Task: estimate the r²SCAN result for ScAlGe (space group P-62m).
Answer: energy of formation -0.6 eV per atom

Q: What does PBEsol give for RbAlSi (space group P63/mmc)?
A: The lowest optical phonon at the zone centre (negative if imaginary) is 50.94 cm⁻¹.

Task: estimate the HSE06 result for WSnO4 (space group Cmmm).
Answer: energy of formation -1.6 eV per atom
In experiments on WSnO4 (phase not stated), the formation enthalpy is -1163 kJ/mol, or -2.009 eV/atom (298 K).

Task: estimate the PBEsol result for SrAuZn3 (space group I4mm).
Answer: density of states within about 0.2 eV of the Fermi level 0.503 states/eV per atom, shear modulus (Hill average) 19.90 GPa, Young's modulus (Hill average) 54.22 GPa, elastic constant C11 88.51 GPa, elastic constant C12 42.13 GPa and elastic constant C13 61.21 GPa

Task: estimate the GAM result for B11 TiCu (ε_biax = +2.4% in the (100) plane, all other strains zero).
Answer: density of states within about 0.2 eV of the Fermi level 0.673 states/eV per atom, mean Fermi velocity 3.488 10⁵ m/s, energy relative to the unstrained cell 11.76 meV/atom and mean in-plane stress, positive in tension 5.440 GPa

Task: estimate the SevenNet-l3i5 (machine-learned potential) result for BaCu2BP (space group I4mm).
Answer: energy of formation -0.1 eV per atom

Q: What does r²SCAN give for Si7C (space group Pmm2) (-2.4% [010] uniaxial strain)?
A: The volume is 17 Å³ per atom.

Task: estimate the HSE06 result for MgHg2Zn2O5 (space group R3m).
Answer: mean electron mass 0.17 electron masses

Task: estimate the HSE12s result for Pt2ZnB (space group Imma).
Answer: volume 14 Å³ per atom

Task: estimate the r²SCAN result for Zr4CN (space group I-4m2).
Answer: resistivity times mean free path, ρλ (along c) 17.15 10⁻¹⁶ Ω m²

Q: What does LDA give for Al4ZnGa (space group P4/mmm) (constrained to the Mg4ZnGa lattice)?
A: The density of states within about 0.2 eV of the Fermi level is 0.462 states/eV per atom.

Q: What does LDA give for YBiV2O8 (space group I-4m2)?
A: The volume is 13 Å³ per atom.

Q: What does HSE06 give for Nb3B4 (space group Immm)?
A: The lowest optical phonon at the zone centre (negative if imaginary) is 203.0 cm⁻¹.

Task: estimate the evGW@r2SCAN result for BeHg2Te3 (space group P3m1).
Answer: calculated smallest direct gap 0.638 eV

Q: What does LDA give for Pt6AgSb (space group Fm-3m)?
A: The volume is 16 Å³ per atom.

Q: What does WC give for YSc2S3 (space group P-3m1)?
A: The volume is 18 Å³ per atom.

Q: What does r²SCAN give for GaAl5As6 (space group C222)?
A: The density is 3.959 g/cm³, the mean distance to the nearest neighbour is 2.457 Å, the lattice constant a is 5.677 Å, the lattice constant b is 17.03 Å, the lattice constant c is 5.677 Å and the mean distance from the As site to its 4 nearest neighbours is 2.458 Å.

Q: What does LAK give for ScTa2Ru3 (space group P4/mmm)?
A: The energy of formation is -0.6 eV per atom.

Q: What does HSE06 give for BaSr2Pb3Se6 (space group C2/m)?
A: The energy of formation is -1.4 eV per atom.

Task: estimate the r2SCAN+rVV10 result for LuNi2P2 (space group P-3m1).
Answer: volume 15 Å³ per atom

Task: estimate the r²SCAN result for gamma-tungstia (-1% [100] uniaxial strain) (remark: doubtful: the cell's symmetry or starting geometry may have kept it from a lower structure; without LO-TO splitting).
Answer: top optical phonon 1078 cm⁻¹

Task: estimate the LDA result for CaGaAlSe4 (space group Cmcm).
Answer: volume 25 Å³ per atom

Q: What does PBEsol give for NiIn2SnBi (space group P3m1) (remark: without LO-TO splitting)?
A: The top optical phonon is 191 cm⁻¹.

Task: estimate the mBEEF result for Nb2TiNi (space group P4mm).
Answer: density of states within about 0.2 eV of the Fermi level 0.907 states/eV per atom